DFT results

Calculations on triclinic C14H14CuN2O6 (space group P-1, No. 2) with r2SCAN+rVV10 shifted to the HSE06 gap yield a zero-frequency electronic refractive index of 1.63, a high-frequency dielectric constant ε_∞ of 2.66, a refractive index at a wavelength of 589 nm of 1.65, an optical birefringence (λ → ∞) of 0.098, a birefringence at 589 nm of 0.101 and an Abbe coefficient of 38.
Calculations on rhombohedral CdAlSbPo (space group R3m, No. 160) with r2SCAN+rVV10 shifted to the HSE06 gap yield a zero-frequency electronic refractive index of 3.22, a high-frequency dielectric constant ε_∞ of 10.4, a refractive index at a wavelength of 589 nm of 3.86, an optical birefringence (λ → ∞) of 0.106, a birefringence at 589 nm of 0.197 and a direct optical absorption onset E_onset at 1 μm⁻¹ of 1.02 eV.
Calculations on triclinic LiTiV2O6 (space group P1, No. 1) with r2SCAN+U shifted to the HSE06 gap yield a zero-frequency electronic refractive index of 2.43, a high-frequency dielectric constant ε_∞ of 5.91, a refractive index at a wavelength of 589 nm of 2.84, an optical birefringence (λ → ∞) of 0.157, a birefringence at 589 nm of 0.285 and a direct optical absorption onset E_onset at 1 μm⁻¹ of 2.27 eV.
Calculations on triclinic C12H8FN2O2V (space group P-1, No. 2) with r2SCAN+rVV10 shifted to the HSE06 gap yield a zero-frequency electronic refractive index of 1.99, a high-frequency dielectric constant ε_∞ of 3.96, a refractive index at a wavelength of 589 nm of 2.09, an optical birefringence (λ → ∞) of 0.490, a birefringence at 589 nm of 0.591 and an Abbe coefficient of 12.
Calculations on triclinic Li2MgPdF6 (space group P1, No. 1) with r2SCAN shifted to the HSE06 gap yield a zero-frequency electronic refractive index of 1.52, a high-frequency dielectric constant ε_∞ of 2.30, a refractive index at a wavelength of 589 nm of 1.53, an optical birefringence (λ → ∞) of 0.102, a birefringence at 589 nm of 0.112 and an Abbe coefficient of 49.
Calculations on monoclinic Y4AlSiO8N (space group P21/c, No. 14) with r2SCAN shifted to the HSE06 gap yield a zero-frequency electronic refractive index of 1.85, a high-frequency dielectric constant ε_∞ of 3.42, a refractive index at a wavelength of 589 nm of 1.88, an optical birefringence (λ → ∞) of 0.019, a birefringence at 589 nm of 0.021 and an Abbe coefficient of 47.
Calculations on triclinic C18H12Br2N2Pd (space group P-1, No. 2) with r2SCAN+rVV10 shifted to the HSE06 gap yield a zero-frequency electronic refractive index of 2.07, a high-frequency dielectric constant ε_∞ of 4.27, a refractive index at a wavelength of 589 nm of 2.25, an optical birefringence (λ → ∞) of 0.653, a birefringence at 589 nm of 0.842 and a direct optical absorption onset E_onset at 1 μm⁻¹ of 2.55 eV.
With r2SCAN+rVV10 shifted to the HSE06 gap, we obtain for monoclinic C14H8Cl2O2 (space group P2/c, No. 13) a zero-frequency electronic refractive index of 1.86, a high-frequency dielectric constant ε_∞ of 3.44, a refractive index at a wavelength of 589 nm of 1.92, an optical birefringence (λ → ∞) of 0.431, a birefringence at 589 nm of 0.500 and an Abbe coefficient of 17.
With r2SCAN shifted to the HSE06 gap, we obtain for Na(C2H5O2N)(NO3) (space group Cc) a zero-frequency electronic refractive index of 1.54, a high-frequency dielectric constant ε_∞ of 2.38, a refractive index at a wavelength of 589 nm of 1.56, an optical birefringence (λ → ∞) of 0.146, a birefringence at 589 nm of 0.156 and an Abbe coefficient of 51.
With r2SCAN+rVV10 shifted to the HSE06 gap, we obtain for triclinic C10H20MgO12 (space group P-1, No. 2) a zero-frequency electronic refractive index of 1.64, a high-frequency dielectric constant ε_∞ of 2.68, a refractive index at a wavelength of 589 nm of 1.66, an optical birefringence (λ → ∞) of 0.226, a birefringence at 589 nm of 0.250 and an Abbe coefficient of 32.
Calculations on rhombohedral AgCoS2 (space group R-3m, No. 166) with r2SCAN shifted to the HSE06 gap yield a zero-frequency electronic refractive index of 3.13, a high-frequency dielectric constant ε_∞ of 9.81, a refractive index at a wavelength of 589 nm of 3.62, an optical birefringence (λ → ∞) of 0.036, a birefringence at 589 nm of 0.023 and a direct optical absorption onset E_onset at 1 μm⁻¹ of 2.50 eV.
Calculations on monoclinic MnIn2Zr2Se6 (space group C2/m, No. 12) with r2SCAN+rVV10 shifted to the HSE06 gap yield a zero-frequency electronic refractive index of 3.49, a high-frequency dielectric constant ε_∞ of 12.2, a refractive index at a wavelength of 589 nm of 3.44, an optical birefringence (λ → ∞) of 0.412, a birefringence at 589 nm of 0.363 and a direct optical absorption onset E_onset at 1 μm⁻¹ of 1.07 eV.
With r2SCAN shifted to the HSE06 gap + spin-orbit coupling, we obtain for tetragonal Ba8Bi4H2O (space group I4/mmm, No. 139) a zero-frequency electronic refractive index of 3.12, a high-frequency dielectric constant ε_∞ of 9.72, a refractive index at a wavelength of 589 nm of 3.63, an optical birefringence (λ → ∞) of 0.142, a birefringence at 589 nm of 0.284 and a direct optical absorption onset E_onset at 1 μm⁻¹ of 0.65 eV.
With r2SCAN shifted to the HSE06 gap + spin-orbit coupling, we obtain for monoclinic GeH2At2 (space group C2/m, No. 12) a zero-frequency electronic refractive index of 2.88, a high-frequency dielectric constant ε_∞ of 8.31, a refractive index at a wavelength of 589 nm of 4.13, an optical birefringence (λ → ∞) of 0.479, a birefringence at 589 nm of 1.734 and a direct optical absorption onset E_onset at 1 μm⁻¹ of 1.88 eV.
Calculations on rhombohedral Rb3Au3Sb2 (space group R-3m, No. 166) with r2SCAN+rVV10 shifted to the HSE06 gap yield a zero-frequency electronic refractive index of 2.98, a high-frequency dielectric constant ε_∞ of 8.86, a refractive index at a wavelength of 589 nm of 4.11, an optical birefringence (λ → ∞) of 0.027, a birefringence at 589 nm of 0.007 and a direct optical absorption onset E_onset at 1 μm⁻¹ of 1.86 eV.
With r2SCAN+rVV10 shifted to the HSE06 gap, we obtain for Na3LaNd2Se6 (space group C2/m) a zero-frequency electronic refractive index of 2.38, a high-frequency dielectric constant ε_∞ of 5.67, a refractive index at a wavelength of 589 nm of 2.56, an optical birefringence (λ → ∞) of 0.132, a birefringence at 589 nm of 0.173 and an Abbe coefficient of 9.6.
With r2SCAN shifted to the HSE06 gap, we obtain for monoclinic sodium cuprate(III) (space group C2/m, No. 12) a zero-frequency electronic refractive index of 2.13, a high-frequency dielectric constant ε_∞ of 4.53, a refractive index at a wavelength of 589 nm of 2.26, an optical birefringence (λ → ∞) of 0.853, a birefringence at 589 nm of 1.025 and a direct optical absorption onset E_onset at 1 μm⁻¹ of 2.95 eV.
Calculations on triclinic RbCuUS4 (space group P-1, No. 2) with r2SCAN shifted to the HSE06 gap yield a zero-frequency electronic refractive index of 2.83, a high-frequency dielectric constant ε_∞ of 8.03, a refractive index at a wavelength of 589 nm of 3.27, an optical birefringence (λ → ∞) of 0.698, a birefringence at 589 nm of 0.917 and a direct optical absorption onset E_onset at 1 μm⁻¹ of 1.53 eV.
With r2SCAN+U shifted to the HSE06 gap, we obtain for orthorhombic Sr4CrRuO8 (space group Cmmm, No. 65) a zero-frequency electronic refractive index of 2.33, a high-frequency dielectric constant ε_∞ of 5.44, a refractive index at a wavelength of 589 nm of 3.14, an optical birefringence (λ → ∞) of 0.255, a birefringence at 589 nm of 1.193 and a direct optical absorption onset E_onset at 1 μm⁻¹ of 2.10 eV.
Calculations on GdY3S6 (space group P21/m) with r2SCAN shifted to the HSE06 gap yield a zero-frequency electronic refractive index of 2.49, a high-frequency dielectric constant ε_∞ of 6.20, a refractive index at a wavelength of 589 nm of 2.66, an optical birefringence (λ → ∞) of 0.027, a birefringence at 589 nm of 0.036 and a direct optical absorption onset E_onset at 1 μm⁻¹ of 2.59 eV.
Calculations on C10H14Cl2F5N3Ti (space group C2/c) with r2SCAN+rVV10 shifted to the HSE06 gap yield a zero-frequency electronic refractive index of 1.73, a high-frequency dielectric constant ε_∞ of 3.00, a refractive index at a wavelength of 589 nm of 1.78, an optical birefringence (λ → ∞) of 0.341, a birefringence at 589 nm of 0.414 and an Abbe coefficient of 18.
Calculations on monoclinic KCaCrO4 (space group P21/m, No. 11) with r2SCAN+U shifted to the HSE06 gap yield a zero-frequency electronic refractive index of 1.79, a high-frequency dielectric constant ε_∞ of 3.20, a refractive index at a wavelength of 589 nm of 1.84, an optical birefringence (λ → ∞) of 0.069, a birefringence at 589 nm of 0.064 and a direct optical absorption onset E_onset at 1 μm⁻¹ of 2.49 eV.
With r2SCAN+rVV10 shifted to the HSE06 gap, we obtain for rhombohedral Y3In3ZrSe8 (space group R-3m, No. 166) a zero-frequency electronic refractive index of 2.96, a high-frequency dielectric constant ε_∞ of 8.74, a refractive index at a wavelength of 589 nm of 3.46, an optical birefringence (λ → ∞) of 0.278, a birefringence at 589 nm of 0.555 and a direct optical absorption onset E_onset at 1 μm⁻¹ of 1.53 eV.
With r2SCAN shifted to the HSE06 gap, we obtain for tetragonal RbNa2Cd2F7 (space group I4/mmm, No. 139) a zero-frequency electronic refractive index of 1.45, a high-frequency dielectric constant ε_∞ of 2.11, a refractive index at a wavelength of 589 nm of 1.46, an optical birefringence (λ → ∞) of 0.001, a birefringence at 589 nm of 0.001 and an Abbe coefficient of 73.
With r2SCAN+U shifted to the HSE06 gap, we obtain for rhombohedral CoMn4O8 (space group R-3m, No. 166) a zero-frequency electronic refractive index of 2.33, a high-frequency dielectric constant ε_∞ of 5.43, a refractive index at a wavelength of 589 nm of 2.54, an optical birefringence (λ → ∞) of 0.291, a birefringence at 589 nm of 0.359 and a direct optical absorption onset E_onset at 1 μm⁻¹ of 2.43 eV.
Calculations on monoclinic FrKSe5 (space group Cm, No. 8) with r2SCAN+rVV10 shifted to the HSE06 gap yield a zero-frequency electronic refractive index of 2.51, a high-frequency dielectric constant ε_∞ of 6.28, a refractive index at a wavelength of 589 nm of 3.17, an optical birefringence (λ → ∞) of 0.378, a birefringence at 589 nm of 0.761 and a direct optical absorption onset E_onset at 1 μm⁻¹ of 1.98 eV.
Calculations on triclinic C13H18N2O4S (space group P-1, No. 2) with r2SCAN+rVV10 shifted to the HSE06 gap yield a zero-frequency electronic refractive index of 1.67, a high-frequency dielectric constant ε_∞ of 2.79, a refractive index at a wavelength of 589 nm of 1.69, an optical birefringence (λ → ∞) of 0.169, a birefringence at 589 nm of 0.186 and an Abbe coefficient of 40.
With r2SCAN shifted to the HSE06 gap, we obtain for trigonal Cs3NaPu2O9 (space group P-3m1, No. 164) a zero-frequency electronic refractive index of 2.20, a high-frequency dielectric constant ε_∞ of 4.84, a refractive index at a wavelength of 589 nm of 2.38, an optical birefringence (λ → ∞) of 0.008, a birefringence at 589 nm of 0.009 and a direct optical absorption onset E_onset at 1 μm⁻¹ of 2.81 eV.
With r2SCAN+rVV10 shifted to the HSE06 gap, we obtain for triclinic TlCu2SnBr8 (space group P-1, No. 2) a zero-frequency electronic refractive index of 2.36, a high-frequency dielectric constant ε_∞ of 5.56, a refractive index at a wavelength of 589 nm of 2.11, an optical birefringence (λ → ∞) of 0.515, a birefringence at 589 nm of 0.475 and a direct optical absorption onset E_onset at 1 μm⁻¹ of 0.93 eV.
Calculations on cubic LiScNiPb (space group F-43m, No. 216) with r2SCAN shifted to the HSE06 gap yield a zero-frequency electronic refractive index of 4.69, a high-frequency dielectric constant ε_∞ of 22.0, a refractive index at a wavelength of 589 nm of 5.17, a direct optical absorption onset E_onset at 1 μm⁻¹ of 1.06 eV, a calculated absorption edge offset above E_g of 0.56 eV and a direct optical absorption onset E_onset at 10 μm⁻¹ of 1.08 eV.
With r2SCAN shifted to the HSE06 gap, we obtain for YbCmV2O8 (space group I-4m2) a zero-frequency electronic refractive index of 1.94, a high-frequency dielectric constant ε_∞ of 3.78, a refractive index at a wavelength of 589 nm of 1.98, an optical birefringence (λ → ∞) of 0.128, a birefringence at 589 nm of 0.135 and an Abbe coefficient of 36.
Calculations on KTlPdBr6 (space group C2) with r2SCAN+rVV10 shifted to the HSE06 gap yield a zero-frequency electronic refractive index of 2.09, a high-frequency dielectric constant ε_∞ of 4.36, a refractive index at a wavelength of 589 nm of 2.29, an optical birefringence (λ → ∞) of 0.296, a birefringence at 589 nm of 0.394 and a direct optical absorption onset E_onset at 1 μm⁻¹ of 2.31 eV.